formula	space group	case	method	remark	result
NiCo₃	P6̄m2	ε_biax = +0.5% in the (0001) plane	WC	-	net magnetic moment 1.38 μB/atom
ordered Ga₀.₂₅Al₀.₇₅P₀.₇₅As₀.₂₅	R3m	at the lattice parameters of GaAl₃P₃Sb	LDA	doubtful	mean electron effective mass 0.34 m_e